Computed values

compound & case & theory & remark & core-level Co 2p3/2 binding energy (from the Fermi level, calibrated to one measured line) [eV] \\
\hline
bare Co(0001) slab & surface Co atom (bonded to 9 Co, and to Al of the adsorbate; 0.2 Å above the adsorbate-free surface's top heavy atom; one of 2 alike) beside the adsorbed product of the step AlHMe2 → AlMe2* + H*, θ = 1.19 nm⁻² & PBEsol ΔSCF on r2SCAN+rVV10 geometries & its lab check passed, but had no case like this; its calibration, in a metal, may not carry over; the product may have lower forms; about the mean of a spin-split line & 778.21 \\